Calculated properties

α-gallium(III) nitride, Sn(Ga)–Vac(Ga) pair, charge -1, spin 1/2, about C1 symmetry, nucleus: Ga with 4 N at 1.92 to 1.96 Å, 1.92 Å from the atom with the most spin, the lower in isotropic coupling's size of 2 such; HSE06 (remark: the isotropic part lacks core polarization); principal ⁶⁹Ga hyperfine value (smallest in size): -101 MHz; principal ⁶⁹Ga hyperfine value (middle in size): -104 MHz; principal ⁶⁹Ga hyperfine value (largest in size): -104 MHz